amorphous HfO2 with 6.7 OH per nm², reaction [C4H9S]* + MoO2Cl2 → Cl* + [C4H9S]MoO2Cl at a full inhibitor layer of butanethiol (bound by BuSH + OH* → C4H9S* + H2O; 3.3 per nm²), less one molecule per cell,, 1.19 nm² cell, gas at 10 Pa
functional: transition-state theory on HSE06-D3(BJ)//r²SCAN+rVV10
remark: not checked against measurements; one patch of a glass that a learned potential made; with estimated vibrations
Arrhenius-form activation energy for release of the gaseous product from the surface at 400 °C: 1.42 eV
common logarithm of k_des in s⁻¹ for the volatile product at 400 °C: 9.3

gas-phase reaction PtCl2(tmeda) → PtCl2 + tmeda, tmeda: tetramethylethylenediamine
functional: PBE0-D3(BJ)
remark: not checked against measurements; spin-orbit coupling is treated only roughly
BDE_298: 298.2 kJ mol⁻¹
entropy of reaction at 298 K and 1 bar: 201 J/(mol K)

amorphous In-Ga-Zn-O (In:Ga:Zn = 2:3:1), O atom (bonded to 1 In, 1 Ga and 1 Zn at 1.80 to 2.16 Å), pristine structure from quench run 1
functional: HSE06 on r²SCAN geometries
remark: such values missed their lab check; a learned potential made the glass
¹⁷O quadrupole coupling C_Q (eQV_zz/h): 4.27 MHz

clean tungsten (110) surface, chlorotrimethylsilane adsorbed, lateral cell area: 1.13 nm²
functional: transition-state theory on rev-vdW-DF2//r²SCAN+rVV10
remark: this method missed its lab check on desorption
Arrhenius activation energy of molecular desorption at 250 °C: 0.57 eV
log10 of the molecular desorption rate constant in s⁻¹ at 150 °C: 9.1
log10 of the molecular desorption rate constant in s⁻¹ at 250 °C: 10.4
log10 of the molecular desorption rate constant in s⁻¹ at 350 °C: 11.3
log10 of the molecular desorption rate constant in s⁻¹ at 450 °C: 11.9

organosilicate glass (SiCOH) with one methyl group to three Si (modelled as Si30C10O55H30), one Cl2 molecule, at one cell's bottleneck, centred 1.52 Å from the nearest atom of the undisturbed glass, closest contact Cl to H 2.46 Å
functional: transition-state theory on r²SCAN+rVV10
remark: not checked against measurements; the glass is a bond-switching model; a lower path may be missing; uncertain by an order of magnitude or more; a real film may be far more permeable
log10 permeability coefficient (mol m⁻¹ s⁻¹ Pa⁻¹) for that cell at 200 °C, dilute gas: -20.8
log10 permeability coefficient (mol m⁻¹ s⁻¹ Pa⁻¹) for that cell at 400 °C, dilute gas: -19.2

clean α-Al2O3(0001) surface, reaction NH3 → NH2* + H* (dissociative adsorption), 1.37 nm² slab cell
functional: rev-vdW-DF2//r²SCAN+rVV10
remark: r2SCAN+rVV10 missed its lab check on barriers
Ea (relative to the adsorbed state): 0.86 eV
ETS relative to separated reactants: -0.81 eV
reverse barrier: 0.02 eV

(0001)-oriented β-Si3N4 with surface concentrations of 6.0 × 10¹⁴ NH2/cm² and 6.0 × 10¹⁴ NH/cm², N atom (in Cl4H5HfN3Ta; bonded to 2 H and Hf; accepting an H bond from N) of the adsorbed product of the step Hf-N-H* + TaCl5 → Hf-N-TaCl4* + HCl (earlier: HfCl4 binds at N-H and loses Cl as HCl, then NH3 replaces the grafted group's Cl with NH2, releasing HCl (three times)), θ = 0.67 nm⁻²
functional: PBEsol ΔSCF on r²SCAN+rVV10 geometries
remark: not checked against measurements; the product may have lower forms
XPS chemical shift of N 1s vs. N bonded to 3 H in NH3(g): -4.47 eV

F-terminated Si(100)-(2×1), one F per dimer atom, etch step (*Si)GeF3 + *Si-F → *Si + *Si + GeF4(g) (GeF4 leaving, with a neighbour's F; once the site has reacted with 2 F2; Ge in place of the reacting Si atom), lateral cell area of 1.18 nm²
functional: HSE06-D3(BJ)//r²SCAN+rVV10 with a ωB97M-V cluster correction
remark: not checked against measurements
reaction energy with the adsorbed products as the final state: 2.20 eV

formation of MoOCl4* and NH3* from MoO(NH3)Cl4* on the Mo/N-terminated (001) facet of β-phase Mo2N
functional: harmonic transition-state theory on r²SCAN+rVV10//rev-vdW-DF2
remark: the same calculation in rev-vdW-DF2 missed its lab check on barriers; the program warned about an electronic state; only an estimate, as no saddle converged; further bonds break past the saddle
log10 of the reverse rate coefficient in s⁻¹ per surface site at 300 °C, for unit coverages of the reacting species: -2.2

amorphous InGaZnO4 of low density (5.53 g/cm³), O atom (bonded to 2 Ga and 1 Zn at 1.88 to 1.97 Å), defect-free, quenched sample 4
functional: LAK on r²SCAN geometries
remark: such values missed their lab check; a learned potential made the glass
¹⁷O quadrupole coupling C_Q (eQV_zz/h): 5.02 MHz

single Sc atom on S-deficient freestanding monolayer 1H-NbS2, one S atom removed from the top surface
functional: RPBE on rev-vdW-DF2 geometries
remark: not checked against measurements
permeation barrier through the sheet from the upper side, relative to the adsorption site where the atom lands: 2.52 eV
activation energy for passing through the sheet from below, starting from the landing site: 2.52 eV

gaseous CrO2Br, name: bromodioxochromium
functional: CCSD(T)//ωB97X-D3(BJ)
remark: not checked against measurements
vertical detachment energy of the anion: 4.08 eV

clean copper (111) surface, reaction [C5H9O2]* + Hf(NMe2)4 → NMe2* + [C5H9O2]Hf(NMe2)3* (Hf(NMe2)4 = tetrakis(dimethylamido)hafnium) at a full inhibitor layer of pivalic acid (bound by tBuCOOH → C5H9O2* + ½ H2; 3.4 per nm²), lateral cell area 1.48 nm², under 10 Pa of gas
functional: transition-state theory on rev-vdW-DF2//r²SCAN+rVV10
remark: not checked against measurements; from a constrained structure, not a true saddle; with estimated vibrations
common logarithm of the net per-site reaction rate in s⁻¹ at 150 °C, competition from other reactions ignored: -29.3
common logarithm of the net per-site reaction rate in s⁻¹ at 250 °C, competition from other reactions ignored: -24.8
common logarithm of the net per-site reaction rate in s⁻¹ at 350 °C, competition from other reactions ignored: -21.6

t-phase ZrO2 (P42/nmc) with 6.25% Al (cation-site basis) and 1.56% compensating O vacancies (O-site basis), in-plane cell vectors of the polar phase's (111) plane scaled by +1% biaxial strain, own orientation of lowest energy, one special quasi-random Zr30Al2O63 cell
functional: PBEsol
remark: not checked against measurements; the tetragonal cell is distorted, and is tetragonal only on average
average ion-clamped dielectric constant ε∞: 5.41

gaseous ReO3(NH2)⁺, doublet, cation of: amidotrioxorhenium
functional: ωB97X-D3(BJ)
minimum Re–O distance between central atom and ligand: 1.678 Å
maximum centre-to-ligand Re–O distance: 1.686 Å
Re–N separation: 2.080 Å
smallest angle subtended at rhenium by its nitrogen and oxygen neighbours: 105 °
largest ∠N–Re–O: 108 °
O–Re–O angle: 112 °

loss of SH from Nb(SH)4 to give Nb(SH)3 in the gas phase
functional: CCSD(T)//ωB97X-D3(BJ)
remark: not checked against measurements
dissociation energy at 0 K: 3.49 eV

rearranged clean β-Ga2O3(010) + 15.3 adsorbed HCl per nm², lateral cell area of 1.37 nm²
functional: rev-vdW-DF2//r²SCAN+rVV10
remark: a rebuilt layer, which a real surface needn't reach
ΔV_vac relative to the unmodified surface, referenced to the bulk-like potential in the slab interior: -0.45 eV

wurtzite aluminium nitride, antisite N on the Al sublattice (N_Al), charge -3, spin 1/2, about C1 symmetry, nucleus: Al with 4 N at 1.81 to 1.90 Å, 2.33 Å from the atom with the most spin
functional: r²SCAN on HSE06 geometries
remark: the isotropic part lacks core polarization
²⁷Al isotropic hyperfine coupling constant: 4.73 MHz
axial part b of the aluminum-27 hyperfine interaction (A∥ = A_iso + 2b): 2.02 MHz

hydrogenated amorphous silicon carbide (SiC:H) with 42% H (modelled as Si40C44H60), one NH3 molecule
functional: transition-state theory on PBE0-D3(BJ) on r²SCAN+rVV10 geometries
remark: not checked against measurements; the glass is a bond-switching model; uncertain by an order of magnitude or more; a real film may be far more permeable; in some cells a lower path may be missing
log10 of the permeation coefficient in mol/(m·s·Pa) (low-pressure limit, 25 °C, median of 5 cells): -37.0
log10 of the permeation coefficient in mol/(m·s·Pa) (low-pressure limit, 200 °C, median of 5 cells): -29.3
log10 of the permeation coefficient in mol/(m·s·Pa) (low-pressure limit, 400 °C, median of 5 cells): -25.3

amorphous In-Ga-Zn-O (In:Ga:Zn = 1:3:2), Ga atom (bonded to 4 O; 3.73 Å from the defect) at interstitial H (charge -1; as a hydroxyl; nearest metals Ga at 2.4 Å, In at 2.7 Å, In at 2.8 Å, Ga at 3.1 Å and Zn at 3.4 Å)
functional: r2SCAN
remark: such values missed their lab check; a learned potential made the glass; metals trap two of the electrons, and in HSE06 such forms are almost never as stable as charge +1
quadrupole interaction constant C_Q of the ⁷¹Ga nucleus: 12.2 MHz
asymmetry parameter η of the electric field gradient tensor: 0.51

gaseous CS2, name: carbon disulfide
functional: binary-encounter-Bethe (BEB) theory on Hartree-Fock orbitals with an ωB97M-V threshold
remark: not checked against measurements
ionization rate constant Kiz for Maxwellian electrons at Te = 2 eV: 3.2e-16 m³/s
ionization rate constant Kiz for Maxwellian electrons at Te = 3 eV: 2.4e-15 m³/s
ionization rate constant Kiz for Maxwellian electrons at Te = 5 eV: 1.4e-14 m³/s
ionization rate constant Kiz for Maxwellian electrons at Te = 10 eV: 6.6e-14 m³/s

gaseous Hf(NEt2), name: (diethylamido)hafnium
functional: ωB97M-V//ωB97X-D3(BJ)
Hf 5d character of the orbital vacated on vertical ionization: 89 %
fraction of the vertically ionized orbital outside the occupied free-atom shells: 8 %
rms radius of the orbital vacated by ionization without geometry relaxation: 1.4 Å

gas-phase dissociative electron attachment e⁻ + iPr-amd → (CH3)2CHNC(CH3)N + iPr⁻, parent molecule: the neutral radical of the N,N'-diisopropylacetamidinato ligand
functional: PBE0-D3(BJ)//ωB97X-D3(BJ)
remark: not checked against measurements
thermodynamic threshold energy at 0 K: 3.44 eV

the reaction Ru(acac)3* → Ru(CH3C(O)CHC(CH2)O)(acac)2* + H* on Ru(0001) precovered with 5.0 H per nm², 1.59 nm² cell, acac: acetylacetonate
functional: rev-vdW-DF2
remark: this method missed its lab check on clean surfaces' barriers; the search may have missed a lower arrangement of the layer
activation energy from the adsorbed reactant: 0.12 eV
transition-state destabilization relative to the clean surface, both energies referenced to the gas (positive = less stable): 0.24 eV

polar o-Hf0.5Zr0.5O2 with 6.25% of the cations replaced by Ga and 1.56% of the O sites left vacant as compensation, (111)-oriented film at +1% epitaxial strain, biaxial, one Hf15Zr15Ga2O63 special quasirandom structure, uniform switching through the Pbcm phase, oxygen ions passing through the cation planes
functional: r2SCAN
remark: the same calculation in r2SCAN+rVV10 missed its lab check; real films switch at far lower fields
forward-switching intrinsic Ec, from the steepest gradient of the energy–polarization path: 16.5 MV/cm
intrinsic coercive field for backward switching, from the steepest slope of the energy path: 16.5 MV/cm

beta-carborundum, Cd dopant on a Si site (Cd_Si), μi = μi(pure element) for every species
functional: r²SCAN with HSE06 band edges
remark: not converged with the cell's size; not checked against measurements
midgap formation energy: 6.20 eV
equilibrium charge state for a mid-gap Fermi level: 0.00 e

amorphous Ta2O5 with 4.7 OH/nm², reaction BuSH → SBu* + H* (by S-H scission; BuSH = butanethiol), lateral cell area 1.27 nm², under 10 Pa of gas
functional: transition-state theory on optB88-vdW//r²SCAN+rVV10
remark: r2SCAN+rVV10 missed its lab check on sticking probabilities; one patch of a glass that a learned potential made; the product can fall back, so it assumes a further step that takes 1 s; the slab has a lower form; with estimated vibrations
common logarithm of the net per-site reaction rate in s⁻¹ at 150 °C, competition from other reactions ignored: -7.2
common logarithm of the net per-site reaction rate in s⁻¹ at 250 °C, competition from other reactions ignored: -7.4
common logarithm of the net per-site reaction rate in s⁻¹ at 350 °C, competition from other reactions ignored: -8.6
common logarithm of the net per-site reaction rate in s⁻¹ at 450 °C, competition from other reactions ignored: -9.5

gaseous CrO2Cl(NH2), name: amidochlorodioxochromium
functional: binary-encounter-Bethe (BEB) theory on Hartree-Fock orbitals with an ωB97M-V threshold
remark: not checked against measurements; its ionization threshold is unsure; Hartree-Fock's electronic state may differ from DFT's
12 eV total electron ionisation (EI) cross-section: 0.119 Å²
15 eV total electron ionisation (EI) cross-section: 0.754 Å²
20 eV total electron ionisation (EI) cross-section: 2.72 Å²
30 eV total electron ionisation (EI) cross-section: 6.03 Å²
50 eV total electron ionisation (EI) cross-section: 9.20 Å²
70 eV total electron ionisation (EI) cross-section: 10.2 Å²

free-standing (110) slab of tetragonal (P42/nmc) Hf0.5Zr0.5O2 with 6 cation layers, 2 HCl adsorbed on each side of the slab per 26 Å² cell, Hf and Zr on alternating planes, indexed to a 3.6 × 3.6 × 5.2 Å bulk cell
functional: r²SCAN+rVV10
remark: not checked against measurements; it may have no barrier to the lower form; only metastable
cation layer 1–2 spacing change vs. bulk (layer 1 at surface, avg. of both sides): -0.9 %
cation layer 2–3 spacing change vs. bulk (layer 1 at surface, avg. of both sides): 1.1 %
cation layer 3–4 spacing change vs. bulk (layer 1 at surface, avg. of both sides): 0.2 %

B4 zinc monoxide, Mg dopant on a Zn site adjacent to a H interstitial defect (Mg_Zn–H_i), charge +1, Cs symmetry, local vibrational mode: the 2nd highest of 7 found about its light atoms, a bend or wag of H across its bond to O
functional: r2SCAN
¹⁶O → ¹⁸O isotope shift of the harmonic frequency for an O atom 0.97 Å from the defect H atom: -4.7 1/cm

a free-standing (100) film of 8 cation layers cut from tetragonal (P42/nmc) ZrO2, indexed on a 3.6 × 3.6 × 5.2 Å cell, with 1 HF taken up on each face per 37 Å² cell
functional: one-shot HSE06 on r²SCAN+rVV10 orbitals and geometries
remark: not checked against measurements
E_surf (mean of both faces, relative to the crystal and free HF at 0 K): 0.39 J/m^2
energy with respect to the bulk monoclinic (P21/c) phase and isolated HF at 0 K: 210.6 meV per cation
bulk energy difference ΔE, parent phase minus monoclinic (P21/c) phase: 96.6 meV per cation

GaAs [F-43m], in shear on (111) along [11-2], other stresses relaxed
functional: r2SCAN
shear component of the Cauchy stress at an imposed shear strain of 42%: 6.32 GPa
shear component of the Cauchy stress at an imposed shear strain of 45.5%: 6.23 GPa